## MoPt2GeSi2 in Pmc2_1, orthorhombic
r2SCAN results
mean Bader atomic volume of molybdenum: 14.8 Å3
mean Bader atomic volume of platinum: 19.6 Å3
mean Bader atomic volume of germanium: 13.7 Å3
mean Bader atomic volume of silicon: 11.6 Å3

## Ca2La2Sb2N in I4/mmm
r²SCAN+rVV10 results
density of electronic states at ε_F: 0.47 per eV per atom

## Mn3Nb6O11 in P-3m1, trigonal
HSE06 results
max abs(m) in Mn atomic spheres: 4.22 Bohr magnetons

## KGeVS3 in P21/m
r2SCAN results
V/N: 22.8 Å³/atom

## C6H16Cl2CuN8O2S2 in P2_1/c, monoclinic
r²SCAN+rVV10 results
E_hull: 212 meV atom⁻¹
E_coh: 4.08 eV per atom
D_calc: 1.89 g/cm³

## LiY(CN2)2 in Pbcn, orthorhombic
r²SCAN shifted to the HSE06 gap results
direct optical absorption onset E_onset at 1 μm⁻¹: 5.05 eV
computed absorption onset relative to the band gap: 0.19 eV
direct optical absorption onset E_onset at 10 μm⁻¹: 5.28 eV
direct absorption coefficient at 589 nm: 0.00 per μm
ideal solar conversion efficiency of a 0.5 micron thick PV cell without phonon-assisted absorption: 0.0 %

## K2Al2Sb3 in P2_1/c, monoclinic
r²SCAN+rVV10 results
E_form: -0.49 eV per atom

## Ca2HgO2Br2 in C2/m, monoclinic
r²SCAN shifted to the HSE06 gap results
n (E ∥ b, λ = 589 nm): 1.96
n(589 nm) at 51° from c: 1.98
n (λ = 589 nm, E at 15° to a): 2.07

## C4H10Cl2N2NiO2 in P21/c
r²SCAN+rVV10 results
computed band gap: 3.09 eV

## Rb2SnI2Br4 in I4/mmm
r²SCAN+SOC results
valence-band spin splitting Δ_v: 0.00 meV
k-linear spin-splitting coefficient of the valence band: 0.00 eV Å
energy separation of the spin-split conduction bands: 0.00 meV
conduction-band spin-splitting constant α: 0.00 eV Å

## ZrTaSn in I4/mmm
r2SCAN results
stiffness coefficient c11: 164 GPa
stiffness coefficient c12: 146 GPa
stiffness coefficient c13: 93.5 GPa
stiffness coefficient c33: 253 GPa
stiffness coefficient c44: 49.3 GPa
stiffness coefficient c66: 141 GPa

## Eu4CmS5 in I4/mmm, tetragonal
HSE06 results
computed band gap: 0.00 eV